Q: What does LAK on r2SCAN geometries give for an In atom (bonded to 5 O at 2.03 to 2.18 Å) in amorphous InGaZnO_x (In/Ga/Zn molar ratio 4/1/1) (quenched, defect-free, sample ID 4) (remark: such values missed their lab check, which had only other elements; a learned potential made the glass)?
A: The ¹¹⁵In NMR quadrupolar coupling parameter C_Q is 180 MHz.

Task: estimate the PBEsol result for randomly distributed Al vacancies in Al$_{3}$Nb in I4/mmm, no. 139 (D0_22 phase, defects on 4% of Al sites, or 3.1 per 100 total sites).
Answer: density of states at the Fermi level 0.40 states/(eV atom)

Task: estimate the RPBE on rescaled rev-vdW-DF2 geometries result for Ga in place of one Ni atom 3.8 Å below the Si-terminated NiSi2(111) surface (remark: the same calculation in rev-vdW-DF2 missed its lab check on pure metals).
Answer: substitution energy ΔE$_{sub}$ (Ga source: GaH$_{3}$ gas minus 3/2 H$_{2}$, Ni sink: bulk ferromagnetic Ni) 2.03 eV

Q: What does harmonic transition-state theory on optB88-vdW//rev-vdW-DF2 give for the surface reaction CCHCHCO* + O* ⟶ CCCHCO* + OH* on the Mo(110) slab (remark: the same calculation in rev-vdW-DF2 missed its lab check on barriers)?
A: The log10 of the site-normalized forward rate constant in s⁻¹ at unit coverages, 200 °C is -7.7, the log10 of the site-normalized forward rate constant in s⁻¹ at unit coverages, 300 °C is -4.0, the log10 of the site-normalized forward rate constant in s⁻¹ at unit coverages, 400 °C is -1.4 and the base-10 logarithm of the per-site reverse rate constant in s⁻¹ at 300 °C and unit coverages is 6.1.

Task: estimate the r2SCAN ΔSCF on r2SCAN+rVV10 geometries result for a surface In atom (bonded to 4 O, and to F of the adsorbate; 1.2 Å below the adsorbate-free surface's top heavy atom) beside reacted ClF3 (split into ClF2 (on In and O) and F (on Zn)) on InGaZnO$_{4}$ (amorphous, bare surface) (adsorption density 0.86 nm⁻²) (remark: its lab check passed, but had no case like this; one small patch, and a learned potential made the glass; other products may be lower).
Answer: XPS chemical shift of In 3d5/2 from the substrate component 0.77 eV, initial-state term of ΔE$_{B}$(In 3d5/2) relative to the substrate line 0.59 eV and final-state term of ΔE$_{B}$(In 3d5/2) relative to the substrate peak 0.18 eV

Task: estimate the r2SCAN ΔSCF on r2SCAN+rVV10 geometries result for a Cl atom (in ClMoO2; bonded to Mo) of the adsorbed product of the step Ge-H* + MoO2Cl2 → Ge-MoO2Cl* + HCl on hydrogen-passivated Ge(100)-2×1 surface with a single H on every dimer atom (adsorption density 0.78 nm⁻²) (remark: not checked against measurements; the product may have lower forms).
Answer: initial-state contribution to the chlorine 2p3/2 chemical shift from chlorine bonded to molybdenum in MoO$_{2}$Cl$_{2}$ vapour -0.71 eV

Q: What does CCSD(T)//ωB97X-D3(BJ) give for the removal of one chlorine atom from an isolated CuFCl molecule to leave CuF (remark: not checked against measurements)?
A: The D_0 is 2.84 eV.

Task: estimate the r2SCAN+rVV10 result for the removal of one surface atom as WF4(g) on F-adsorbed W(110) (θ = 14.2 F/nm², initially adsorbate-free surface) (0.85 nm² surface cell) (remark: not checked against measurements; an upper bound).
Answer: energy cost of removal at the easiest site found, with any ligands abstracted from the surface 6.06 eV